DFT results

r2SCAN+rVV10 run on Cs2AgI in No. 63 finished: interband absorption edge = 0.58 eV, solar absorptivity of the opaque material = 76 %, light transmittance τv of a 10 nm layer = 77 %, width of the hyperbolic region = 0.04 eV, average interband contribution to Im(ε) in the 800–2500 nm range = 4.6
HSE06 run on K2PtPu3O12 in No. 1 finished: calculated energy gap = 2.12 eV
r2SCAN+U+rVV10 run on manganese(II) hexafluoroarsenate in No. 2 finished: EFG tensor eigenvalue Vzz for Mn = -0.98 ×10²¹ V/m², asymmetry parameter of the electric field gradient at Mn = 0.73, absolute value of eQV_zz/h at the manganese nucleus = 7.85 MHz, Mn NQR frequency ν_NQR (highest line) = 2.17 MHz, EFG tensor eigenvalue Vzz for As = 3.04 ×10²¹ V/m², asymmetry parameter of the electric field gradient at As = 0.23
r²SCAN run on Rb4Ge3B6O17 in No. 9 finished: density-of-states mass of conduction electrons = 0.58 m0, conduction-band effective DOS at 300 K = 1.1e+19 cm^-3, energy of the next conduction band above the lowest one = 0.20 eV, density-of-states mass md* for holes = 19 m0, 300 K effective density of valence-band states NV = 2.2e+21 cm^-3, energy separation between the two highest valence bands = 0.00 eV
r²SCAN run on Mg6Sn2N in No. 225 (remark: metallic, and in good metals electrons carry most of the heat) finished: B/G = 1.78, longitudinal sound velocity = 5.16 km/s, transverse speed of sound = 2.93 km/s, average sound velocity = 3.25 km/s, ΘD = 363 K, κ_min = 0.86 W m⁻¹ K⁻¹
r²SCAN run on CuMnS2 in No. 122 finished: volume = 18.9 Å3/atom
r²SCAN run on Pd2Pt8Zn in No. 12 finished: occupation n_4d per Pd atom = 9.3, Pd 4d-band center vs. EF (occupied states) = -2.78 eV, occupation n_5d per Pt atom = 9.0, Pt 5d-band center vs. EF (occupied states) = -3.32 eV, occupation n_3d per Zn atom = 10, Zn 3d-band center vs. EF (occupied states) = -7.20 eV
r2SCAN+U run on Cs4RbPu3O12 in No. 139 finished: saturation magnetic polarisation Js = 0.095 T